First-principles data

r2SCAN meta-GGA predicts that Hf2Zr5MoC4N4 in Cm (far pair) has a density of states within about 0.4 eV of the Fermi energy of 0.270 states/eV per atom.